When Br4 K1 Mn1 Rb1 in P21/m, no. 11 is calculated with r2SCAN+U+rVV10, the energy above the convex hull is 28 meV atom⁻¹ and the crystallographic density Dx is 3.43 g/cm^3.
When Cu1 F4 Mg1 in I4/mcm, no. 140 is calculated with DFT (r2SCAN), the crystallographic density Dx is 4.36 g/cm^3.
We ran r2SCAN+rVV10 on Ba2 Ir1 N1 Se1 in P4/mmm, no. 123 and found that its average volume per atom is 24.9 Å^3/atom.
We ran r2SCAN+rVV10 shifted to the HSE06 gap on Cl4 Cs1 Re1 in Ama2, no. 40 and found that its long-wavelength index of refraction is 2.17, its clamped-ion dielectric permittivity ε(∞) is 4.73, its RI at 589 nm is 1.83, its static electronic birefringence is 0.139, its Δn(589 nm) is 0.522 and its direct absorption edge (α = 1 μm⁻¹) is 1.83 eV.
We ran DFT (r2SCAN) on Pt2 Y3 Zn4 in C2/m, no. 12 and found that its average atomic basin volume of yttrium from Bader analysis is 15.4 Å^3, its average atomic basin volume of platinum from Bader analysis is 28.4 Å^3 and its average atomic basin volume of zinc from Bader analysis is 18.7 Å^3.
We ran r2SCAN shifted to the HSE06 gap on Cs1 F8 H2 Ru1 in C2/m, no. 12 and found that its long-wavelength index of refraction is 1.52, its clamped-ion dielectric permittivity ε(∞) is 2.30, its RI at 589 nm is 1.54, its static electronic birefringence is 0.056, its Δn(589 nm) is 0.060 and its Abbe coefficient is 31.
When TlCrH2Cl8 in P-1 is calculated with r2SCAN+U+rVV10, the energy above the convex hull is 39 meV atom⁻¹, the crystallographic density Dx is 3.33 g/cm^3 and the formation energy per atom including spin-orbit coupling is -0.907 eV per atom.
When Al5 Nb1 Ni2 in I4/mmm, no. 139 is calculated with DFT (r2SCAN), the incompressibility is 149 GPa.